Q: What does PBEsol on r²SCAN geometries give for orthorhombic C1 Mo2 (Pbcn)?
A: The energy of formation (against diamond) is -0.20 eV/atom.

Task: estimate the optB88-vdW//rev-vdW-DF2 result for orthorhombic B1 Co1 (Pnma) (remark: not checked against measurements).
Answer: energy of formation -0.35 eV/atom

Task: estimate the PBEsol on rescaled r²SCAN geometries result for hexagonal N1 Nb1 (P$\bar{6}$m2).
Answer: energy of formation -1.35 eV/atom
Experimentally, N1 Nb1 (phase not stated) has a formation enthalpy of -59 kcal/mol, or -1.28 eV/atom (298 K).

Task: estimate the RPBE//rev-vdW-DF2 result for RhZn13 (C2/m) (remark: not checked against measurements).
Answer: energy of formation -0.12 eV/atom

Task: estimate the rev-vdW-DF2 result for alpha-V$_2$C (remark: not checked against measurements).
Answer: energy of formation -0.52 eV/atom
When V2C (β, hexagonal, P63/mmc) is measured, the formation enthalpy is -147.4 kJ/mol (298 K).

Q: What does RPBE//rev-vdW-DF2 give for alpha-Co$_2$Si (remark: a lower electronic state may exist)?
A: The energy of formation is -0.40 eV/atom.
Experimentally, Co2Si (Pnma) has a formation enthalpy of -115 kJ/mol, or -0.399 eV/atom (298 K).

Q: What does RPBE//rev-vdW-DF2 give for alpha-Zr$_5$Si$_4$?
A: The energy of formation is -0.89 eV/atom.
Measurements on it find a formation enthalpy of -195.3 kcal/mol (298 K).

Q: What does optB88-vdW//rev-vdW-DF2 give for TaI5 (Pnma) (remark: not checked against measurements)?
A: The energy of formation (from solid Ta and I₂ gas) is -0.85 eV/atom.